Computed values

Compound & Symmetry & System & Theory & Net moment [μB/atom] & measured \\
\hline
Mn$_{3}$SnC & Pm$\bar{3}$m & (001)-plane biaxial strain: +1% & PBEsol & 0.68 & unstrained Mn3SnC (perovskite, Pm-3m): saturation moment per atom = 0.42 μB (ferromagnetic, per Mn atom) \\